When the (110) surface of IrPdSi2 in Pmc21 (9.0 Å film) is calculated with r²SCAN, the average DOS within approximately ±0.2 eV of the Fermi level is 0.386 states/eV per atom.
When neutral V<sub>Ga</sub> (site 3 of 3) in Y<sub>2</sub>Pt<sub>3</sub>ZnGa<sub>4</sub> in P-4m2, no. 115 (30-site supercell, all Δμ = 0 relative to the elemental phases) is calculated with r²SCAN+SOC (remark: doubtful: it includes the strain energy of another functional's geometry), the E<sub>f</sub> is 1.74 eV.
We ran GGA-PBEsol on TaTi<sub>3</sub>V<sub>4</sub>Si<sub>4</sub> in I4mm, no. 107 and found that its formation energy per atom is -0.70 eV/atom.
When neutral V<sub>Ge</sub> in La<sub>2</sub>AuGe in P4/mmm, no. 123 (supercell size: 32 atoms) is calculated with GGA-PBEsol, the average DOS within approximately ±0.4 eV of the Fermi level is 0.874 states/eV per atom.
We ran PBEsol+DMFT on K<sub>Cs</sub> in Cs<sub>2</sub>CoS<sub>2</sub>F in P-3m1, no. 164 (on 1 of 8 sublattice sites) and found that its largest long-lived d-shell local moment in the paramagnetic state is 0.000 Bohr magnetons and its largest equal-time local magnetic moment of any d shell is 1.320 Bohr magnetons.
We ran r²SCAN on MoPtPd (010) in Imm2, no. 44 (9.8 Å thick) and found that its surface energy σ is 2.76 J/m^2.
When a neutral N vacancy (site 1 of 4) in TaNb2N3 in P-3m1 (48-atom cell) is calculated with r²SCAN, the average DOS within approximately ±0.4 eV of the Fermi level is 0.247 states/eV per atom.
We ran r²SCAN on Fe substituting for Ru (next to 8 Al) in TiTa2Ru5Al2 in P4/mmm (4% Fe) and found that its average DOS within approximately ±0.4 eV of the Fermi level is 0.358 states/eV per atom.
When the (100) surface of SrMgGaGe2 in I-4m2 (8.6 Å film) is calculated with rev-vdW-DF2, the work function is 3.71 eV.
We ran r²SCAN on neutral V<sub>Sb</sub> (site 3 of 3) in GaAl<sub>3</sub>AsSb<sub>3</sub> in P3m1, no. 156 (32-site supercell, all Δμ = 0 relative to the elemental phases) and found that its E<sub>f</sub> is 3.54 eV.
When the (001) surface of Ta5Mo2 in C2/m (21.5 Å film) is calculated with optB88-vdW (remark: doubtful: it includes the strain energy of another functional's geometry), the surface energy σ is 3.09 J/m^2.
We ran GGA-PBEsol on TaNb<sub>2</sub>VN<sub>4</sub> in P3m1, no. 156 and found that its cell parameter a is 2.889 Å, its c is 11.21 Å, its crystallographic density D<sub>x</sub> is 9.712 g/cc, its average nearest-neighbor distance ⟨d<sub>NN</sub>⟩ is 2.165 Å and its minimum interatomic distance is 2.104 Å.
We ran PET-OMAD-S (machine-learned potential) on Sn substituting for Ge in Cu2GeTe3 in Cm (1 in 5) and found that its substitution energy E<sub>sub</sub> is -0.22 eV.
When AgGa<sub>2</sub>Se<sub>4</sub> in I-4, no. 82 is calculated with r²SCAN (remark: doubtful: it relaxed to a cell whose proportions differ from the given one's by over 8%), the average DOS within approximately ±0.4 eV of the Fermi level is 0.600 states/eV per atom.
We ran r²SCAN on a neutral Cu vacancy (site 3 of 3) in Ca2Cu4AlGe3 in P-4m2 (30-atom cell) and found that its average DOS within approximately ±0.4 eV of the Fermi level is 0.391 states/eV per atom.
We ran HSE on the (110) surface of TiV5 in C2/m (14.5 Å film) and found that its work function is 3.83 eV.